DFT results

We ran PBE0 on beta-BaCu2S2 (under uniaxial strain of +1.5% in the [110] direction) and found that its theoretical smallest direct gap is 1.610 eV. Experimentally, unstrained BaCu2S2 (α, Pnma) has a band gap of 2.3 eV. When Ba1 Li1 O6 Ru1 Sr1 in F-43m is calculated with DFT (r2SCAN), the volume is 12.5 Å³/atom. When Cr3 Ti2 W1 in P4/mmm is calculated with MACE-MPA-0 (machine-learned potential), the shear modulus (Hill average) is 56.36 GPa, the Young's modulus (Hill average) is 154.1 GPa, the elastic constant C11 is 345.5 GPa, the elastic constant C12 is 128.9 GPa, the elastic constant C13 is 117.3 GPa and the elastic constant C33 is 318.7 GPa. When Ag1 Gd1 Ge1 in P6_3/mmc is calculated with PET-OMat-S (machine-learned potential), the formation energy is -0.60 eV/atom. When Al1 Ga3 O8 Zn2 in R-3m is calculated with DFT (r2SCAN), the volume is 10.1 Å³/atom. When Cr1 V1 in Imma is calculated with PET-OMat-S (machine-learned potential), the bulk modulus is 209 GPa. When Ir4In3Sn3 in P2/m is calculated with rMS-RPBEl, the formation energy is -0.17 eV/atom. When Ag2 Pb2 Y1 in I4/mmm is calculated with DFT (LDA) (remark: doubtful: it includes the strain energy of another functional's geometry), the formation energy is -0.08 eV/atom.